crystal	system	functional	mean density of states in a window of roughly ±0.2 eV centred on EF [states/eV per atom]
Sc2Au3Ag	(110) film, about 12 Å thick	r2SCAN	0.525